DFT results

RPBE at r²SCAN's lattice gives the C–Cl complex (C_Si–Cl_i) in silicon-I (charge +1, C1 symmetry, local vibrational mode: the 2nd highest of 3, mainly a stretch of Si-C) a vibrational wavenumber in the harmonic approximation using a cell with 64 sites and a single k point of 598 1/cm.